## Ge(110) with a monolayer of H (one on each outermost Ge atom), etch step (*Ge)(*GeH)GeF2 + HF(g) → (*GeH)GeF3 + *GeH (HF breaking the Ge-Ge back bond; once the site has reacted with 1 HF), A_cell = 1.36 nm²
r2SCAN+rVV10 results
dipole change Δμ per cell along the outward surface normal (TS minus starting surface): -0.14 e Å
TS Hirshfeld charge (reacting F atom): -0.10 e
TS Hirshfeld charge (reacting H atom): 0.07 e
outward dipole moment of the cell with the products adsorbed, relative to the unreacted surface: -0.37 e Å

## amorphous Ga-Zn oxide (Ga:Zn = 1:2), Ga atom (neighbours O at 1.85, 1.86 and 1.93 Å; H at 1.54 Å; nearest metal Ga at 3.03 Å; 1.54 Å from the defect) at an O vacancy holding one H (charge -1; as H on metal; the missing O was bonded to 1 Ga and 3 Zn; nearest metals Zn at 1.8 Å, Zn at 1.9 Å, Zn at 1.9 Å, Ga at 2.3 Å and Zn at 3.2 Å)
LAK on r2SCAN geometries results
remark: such values missed their lab check; a learned potential made the glass; metals trap two of the electrons, and in HSE06 such forms are almost never as stable as charge +1
⁷¹Ga C_Q: -21.5 MHz
electric field gradient asymmetry parameter: 0.86

## interstitial H in a non-crystalline In-Si-Zn mixed oxide (In:Si:Zn = 3:1:2 by moles of metal), EF at CBM, ½H2 as reference state, 145-atom structure no. 3
HSE06 results
remark: a learned potential made the glass; not checked against measurements
defect formation energy at the lowest-energy site, q = +1: -0.91 eV
formation energy at the most stable site in charge state -1 (hydride only at charge -1): 0.21 eV
minimum formation energy across sites in the -1 charge state (O–H configuration with two electrons trapped nearby): -0.29 eV

## amorphous mixed oxide of indium, gallium and zinc in the atomic proportions 2:3:1, In atom (bonded to 6 O; 3.90 Å from the defect) at an O vacancy holding one H (charge -1; as H on metal; the missing O was bonded to 2 In, 1 Ga and 1 Zn; nearest metals In at 1.7 Å, Zn at 2.2 Å, Ga at 2.3 Å, In at 3.1 Å and Ga at 3.4 Å)
HSE06 on r2SCAN geometries results
remark: such values missed their lab check, which had only other elements; a learned potential made the glass; it may ionize in a larger cell; metals trap two of the electrons, and in HSE06 such forms are almost never as stable as charge +1; the sign means little, as η is near 1
¹¹⁵In nuclear quadrupole coupling constant (C_Q): 101 MHz

## reaction Ni(Me-amd)* → Ni* + Me-amd* on Si-terminated NiSi2(111) precovered with 5.2 Cl per nm², 1.15 nm² cell, Me-amd: N,N'-dimethylacetamidinate
optB88-vdW//rev-vdW-DF2 results
remark: this method puts whole depositions too far uphill
reaction energy relative to isolated adsorbed species, without coadsorbate interactions: -0.07 eV

## α-cristobalite SiO2(101) surface with 4.9 single silanol groups per nm², band of the skeletal bend at N bonded to two C, Hf and Zn (mixed with the skeletal bend at Hf bonded to three N and O; Zn-N stretch of N bonded to two C, Hf and Zn; one mode per cell) at the reacting site after the step Zn-O-H* + Hf(NMe2)4 → Zn-O-Hf(NMe2)3* + HNMe2 (earlier: ZnMe2 binds at O-H and loses Me as CH4, then H2O replaces the grafted group's Me with OH, releasing CH4), 1.6 nm² per periodic cell
r2SCAN+rVV10 results
remark: not checked against measurements; the product may have lower forms
IR band intensity per simulation cell (electric field along the surface normal): 3.6 km/mol

## Os2Al3 (I4/mmm, tetragonal), free-standing 0.99 nm diameter [110] nanowire, 25 atoms/cell, cell formula Al15Os10
r2SCAN results
remark: partly reconstructed from the ideal cut; magnetic here, unlike the bulk, perhaps spuriously; functionals differ widely on its moments; another spin state competes
maximum atomic magnetic moment: 0.40 μB
minimum local magnetic moment (negative if antiparallel to the largest): -0.01 μB
sum of local magnetic moments per 25-atom cell: 1.09 μB

## H/Si(111) with one H atop every surface Si atom, recoil ejection of H from the surface, recoil of the topmost H atom (1 H-Si bond to the surface) at 25° to the outward normal, random open azimuth, 1.15 nm² supercell at 0 K
r2SCAN results
remark: Bader's method divides the host's own bonds unreliably
mean Bader charge on the bonded Si neighbors before the kick: 0.66 e

## a bilayer of GaSe-type GaInS2 (S-In-Ga-S from the bottom) on ZrS2 in AbC AccA stacking, sites lettered from the bottom, anions in capitals, strained to a common lattice
optB86b-vdW results
remark: not checked against measurements
vertical separation between the closest atomic planes of neighboring layers: 2.973 angstrom
change in electrostatic potential from the bottom vacuum to the top vacuum: 386.4 mV
rigid-layer shear (C) mode frequency: 17.1 cm⁻¹
rigid-layer breathing mode frequency: 35.1 cm⁻¹

## rupture of the silicon–oxygen bond of the low-k organosilicate model compound Si(CH3)(OH)2-OSiH3 by HF in an aqueous medium, associative path, 1 extra explicit water, 1 M etchant
ωB97M-V/SMD//B3LYP-D4 results
remark: this method missed its lab check
gas-phase electronic term ΔE‡_gas of the Gibbs energy of activation at 25 °C: 28.4 kJ/mol
contribution of implicit solvation to the free energy of activation at 25 °C: 4.2 kJ/mol
ZPE part of the Gibbs barrier (25 °C): 8.5 kJ/mol
thermal contribution to the activation enthalpy (excluding zero-point energy) at 25 °C: -2.8 kJ/mol
−TΔ‡S (25 °C): 47.8 kJ/mol

## OH-terminated amorphous InGaZnO4 (6.9 OH nm⁻²), band of the O-H stretch of OH bonded to Ga (one mode per cell) at the reacting site before the step O-H* + AlMe3 → O-AlMe2* + CH4, 1.2 nm² per periodic cell
r2SCAN+rVV10 results
remark: one small patch, and a learned potential made the glass
bond length averaged over the stretching bonds: 0.961 angstrom
k∥ (Cartesian, interatomic, along the bond): 50.2 eV/Å²

## a Si dangling bond (backed by three O) near the interface of SiO2 on Si(001) (model 3), 3.6 Å into the amorphous SiO2 from interface 2, total charge 0, reaction: Si-H + NH3 → Si-NH2 + H2
HISS results
remark: one path at one site in one model; an end point may not be fully relaxed; the reactants have a lower arrangement; the products have a lower arrangement; not checked against measurements
ΔE = E_final − E_initial: -0.25 eV

## S-doped InN (P63mc, 6.25% of N sites substituted, 2.0×10²¹ cm⁻³), periodic dopants in charge state q = 0, undoped lattice parameters from r2SCAN, w/o SOC
HSE06 on r2SCAN geometries results
remark: this method missed its lab check
Fermi level position with respect to the valence band edge (EF − Ev): 2.688 eV
doping-induced increase in optical bandgap: 2.308 eV
electron conductivity effective mass: 0.516 m_e
unscreened free-carrier plasma energy: 2.32 eV

## non-crystalline Ga2O3, O atom (bonded to 3 Ga; 2.96 Å from the defect) at an O vacancy (charge 0; the missing O was bonded to 3 Ga; nearest metals Ga at 1.6 Å, Ga at 1.8 Å, Ga at 2.1 Å, Ga at 3.1 Å and Ga at 3.3 Å)
HSE06 on r2SCAN geometries results
remark: such values missed their lab check; a learned potential made the glass
¹⁷O C_Q: 6.10 MHz

## aminated monoclinic HfO2(001), with 3.8 bridging NH2 and 3.8 bridging OH per nm², F atom (in F5Mo; bonded to Mo; F-Mo 1.88 Å; one of 4 alike) of reacted MoF6 (split into F5Mo (on O) and F (on Hf)), coverage 0.95 per nm²
PBEsol ΔSCF on r2SCAN+rVV10 geometries results
remark: its lab check passed, but had no case like this; the surface is metastable, as it has a lower form; other products may be lower
EB(F 1s) (adsorbate-free surface E_vac = 0, calibrated to one experimental line): 689.34 eV

## oxalic-acid-induced cleavage of the Zn-O bond in the Zn(OH)(H2O)2-OIn(OH)2(H2O) cluster model of an In, Ga, Zn or Sn oxide (e.g. IGZO or ITO), in aqueous solution, 3 additional explicit water molecules, 1 M etchant, pathway in which the metal first binds the incoming group
ωB97M-V/SMD//B3LYP-D4 results
remark: this method missed its lab check; includes the metal's uptake of water; the metal may hold too few waters; forms with a further bridge, which can be much lower, were left out
ΔE‡_el (separated reactants → TS1, Zn-O bond formation): -153.9 kJ/mol
ΔEel(INT1, bond intact, new non-aqua ligand on the metal) vs. separated reactants: -179.1 kJ/mol
electronic energy change from the separated reactants to the second transition state, in which a new Zn–O bond is formed: -167.0 kJ/mol

## a shorted capacitor of polar (Pca21) HfO2 (001) between W-ended WN(0001) electrodes, 8 cation planes thick, NiAs-type WN strained to fit the film, abrupt single-domain model, polarization counted from cubic fluorite
RPBE on r2SCAN+rVV10 geometries results
remark: not checked against measurements; the electrode is strained by up to 6.7%
out-of-plane electric field in the film (negative when opposite to the polarization): 2.8 MV/cm

## 3C-SiC (F-43m, cubic), point defect Mg_Si, total magnetization (μB): 3 for q = +1, 2 for q = 0
r2SCAN results
remark: this method missed its lab check
donor level (+/0) above Ev: 0.19 eV
donor level (+/0) below Ec: 1.53 eV

## HfZrO4 (Pc, monoclinic), Si_Hf-Al_Hf, polar orthorhombic phase, Hf and Zr in alternate (001) planes, charge 0, spin 1/2, about C1 symmetry, nucleus: Zr with 7 O at 2.05 to 2.32 Å, 3.44 Å from the atom with the most spin
HSE06 results
remark: a lower, rearranged state exists; the isotropic part is numerically unsure by about 3 MHz; the isotropic part lacks core polarization
a_iso(⁹¹Zr): 3.60 MHz

## vacuum-separated ZrO2 (111) slab containing 6 cation planes and constructed from the non-centrosymmetric orthorhombic structure (space group Pca2_1), polar axis c, with 1 × (OH⁻ added on the positive face and H⁺ added on the negative face), doped with 1 Al for Zr and 1 interstitial H per 46 Å² cell, dopants in the middle layers
one-shot HSE06 on r2SCAN+rVV10 orbitals and geometries results
remark: not checked against measurements
solution energy E_sol of Al from corundum and H2O, with release of monoclinic ZrO2: 1.059 eV per Al

## interstitial hydrogen in amorphous indium gallium oxide (In:Ga = 1:5), 180-atom supercell, sample 3
HSE06 + transition-state theory with r2SCAN prefactors results
remark: a learned potential made the glass; the activation energy is too high, to judge by measurements
log10 of the diffusion prefactor in cm²/s (charge +1, 100 to 400 °C): -0.8

## zinc-blende CdTe (F-43m), interstitial Mg
DD-RSH-CAM results
shortest Mg–Te bond length, q = +2: 2.77 angstrom

## hydroxylated bixbyite In2O3(111), with 3.4 bridging OH per nm², reaction O-Ga(NMe2)2* + H2O → O-Ga(NMe2)(OH)* + HNMe2 (co-reactant's ligand exchange; following O-H* + Ga(NMe2)3 → O-Ga(NMe2)2* + HNMe2; the grafted Ga is bonded to two O of the surface), 1.78 nm² cell
transition-state theory on RPBE//r2SCAN+rVV10 results
remark: r2SCAN+rVV10 missed its lab check on barriers; a higher saddle may lie on the way; the barrier may be largely the molecule's release from another site
base-10 logarithm of the per-site rate (s⁻¹, per free site) of barrier crossing from the gas at 1 Torr and 300 °C: -4.8
base-10 logarithm of the per-site rate (s⁻¹, per free site) of barrier crossing from the gas at 1 Torr and 400 °C: -3.7
log10 of the surface reaction rate constant in s⁻¹, starting from the adsorbed state, at 100 °C: -4.9
log10 of the surface reaction rate constant in s⁻¹, starting from the adsorbed state, at 200 °C: -1.1
log10 of the surface reaction rate constant in s⁻¹, starting from the adsorbed state, at 300 °C: 1.5
log10 of the surface reaction rate constant in s⁻¹, starting from the adsorbed state, at 400 °C: 3.2

## RuAl (Pm-3m), randomly placed Si atoms on Al sites, 6.1 per 100 lattice sites, or 12% of the Al sites, atoms at rest, averaged over directions
LDA + Kubo-Greenwood on PBEsol geometries results
residual resistivity ρ0: 2.8 μΩ cm
concentration-normalised residual resistivity of the defects: 0.46 μΩ cm per % of sites

## thermal ALD of ZrSi2 on Si-terminated ZrSi2(021) (axes c < a < b) from ZrF4, then SiH3N(CH3)2, doses: 10 Pa for 2 s then 100 Pa for 10 s, with 5 s purges
a mean-field microkinetic model on optB88-vdW//rev-vdW-DF2 (worse than guessing on published processes) results
remark: this model missed its lab check; saturation is unsure, as dense layers rebuild the surface; no growth of ZrSi2, with solid Si3N4 favoured; that may be false, as this functional puts deposition too far uphill
net growth per cycle of silicon at a deposition temperature of 100 °C: 0.00 atoms/nm²
net growth per cycle of zirconium at a deposition temperature of 100 °C: 0.00 atoms/nm²

## glassy GeO2, one triplet O2 molecule, at one cell's bottleneck, in a ring of 7 Ge and 7 O atoms, centred 2.24 Å from the nearest atom of the undisturbed glass, closest contact O to O 2.53 Å
rev-vdW-DF2 on r2SCAN+rVV10 geometries results
remark: not checked against measurements; a learned potential made the glass; the search can miss sites where the gas takes an electron or reacts
bottleneck energy of the easiest permeation path through the glass, relative to the permeant in vacuum: 0.54 eV
diffusion barrier (highest point on the lowest-barrier path through the glass, relative to the lowest-energy site): 0.76 eV

## protonolysis reaction In(CH3)I2(g) + HI(g) → InI3(g) + CH4(g)
CCSD(T)//ωB97X-D3(BJ) results
remark: the same calculation in ωB97M-V missed its lab check on activation energies; its basis overbinds saddles with such heavy atoms, so the barrier is probably too low
Δ‡H at 298 K (singlet PES, referenced to separated reactants): 43.5 kJ/mol

## hydroxylated (1-102) surface of α-Al2O3 at OH coverages of 4.1 nm⁻² (terminal) and 4.1 nm⁻² (bridging), band of the rock of CH3 bonded to Si (mixed with the antisymmetric Si-C stretch of CH3 bonded to Si; the 2nd highest in wavenumber of 3 such; 2 modes per cell) at the reacting site after the step O-H* + SiMe3(NMe2) → O-SiMe3* + HNMe2, 1.2 nm² per periodic cell
r2SCAN+rVV10 results
remark: such values missed their lab check in r2SCAN+rVV10; the product may have lower forms
intensity-weighted centroid of the harmonic frequencies: 753 cm⁻¹
ν̃_harm with H replaced by ²H: 616 cm⁻¹

## reaction HfHCpN* → HfCpN* + H* on Hf/N-terminated HfN(100)
RPBE//rev-vdW-DF2 results
energy barrier for the surface reaction from the adsorbed initial state: 1.28 eV

## pristine (0001) facet of h-La2O3, reaction La* + BF3(g) → [1 B in La's place]* + LaF3(g) at a top La atom (originally bonded to 6 O), 1.20 nm² slab cell
r2SCAN+rVV10 results
remark: not checked against measurements
reaction energy of the conversion: 1.64 eV

## free-standing (111) slab of monoclinic (P21/c) Hf0.5Zr0.5O2 with 6 cation layers, Hf/Zr alternating planes, non-passivated, 2 Y_Hf and 1 V_O in each 49 Å² cell, dopants placed in the second cation layer
one-shot HSE06 on r2SCAN+rVV10 orbitals and geometries results
remark: not checked against measurements; the k-mesh can miss a band edge
vacuum level on the side nearer the dopants minus the valence band edge energy: 7.10 eV
ionization energy I of the face farther from the dopants: 7.92 eV
electron affinity of the surface near the dopants: 2.16 eV
electron affinity (EA) at the face farther from the dopants: 2.97 eV
calculated electronic band gap (counting any surface states): 4.95 eV

## Ge lattice diffusion in face-centred cubic Rh
PBEsol results
remark: the same calculation in r2SCAN missed its lab check
total activation energy for diffusion: 3.45 eV